Computed values

Crystal, System, Method, Remark, Log10 of the uptake rate on Ru(0001) over that on SiOCH (150 °C), Log10 of the uptake rate on Ru(0001) over that on SiOCH (250 °C), Log10 of the uptake rate on Ru(0001) over that on SiOCH (350 °C)
"uncovered Ru(0001) compared with a SiOCH surrogate, methylated amorphous SiO₂ carrying 2.8 Si-bound CH₃ and 1.4 OH per nm²", "initial uptake of dicarbonyl(cyclopentadienyl)(ethyl)ruthenium after the inhibitor acetylacetone (enol) (100 Pa; a full layer wherever it stays), partial pressure of the precursor: 10 Pa", transition-state theory on optB88-vdW//r²SCAN+rVV10 (no better than guessing on published processes), "r2SCAN+rVV10 missed its lab check on sticking probabilities; first steps on ideal surfaces, not a film's selectivity; one patch of a glass that a learned potential made; the slab may have a lower form; this approach missed its lab check on selectivity; uptake on Ru(0001) may be too high", 1.8, 0.2, -0.7